CsCl-type RuSi in Pm-3m, dilute W solute by r2SCAN -> heat of solution of W 0.82 eV, heat of solution of W at saturation 0.82 eV, change of volume by one atom of W 2.4 Å³
orthorhombic Ru₅Si₃ in Pbam, dilute W impurity by r2SCAN -> heat of solution of W -0.83 eV, heat of solution of W at saturation -0.52 eV, change of volume by one atom of W 4.8 Å³
monoclinic Zr₆C₅ in C2/m, dilute W impurity by r2SCAN -> heat of solution of W 0.98 eV, heat of solution of W at saturation 0.98 eV, change of volume by one atom of W -6.9 Å³